{"formula": "FeRh4Al5", "sg": "P4/mmm", "case": "element: Fe", "xc": "r2SCAN, calibrated", "⁵⁷Fe isomer shift [mm/s]": 0.27}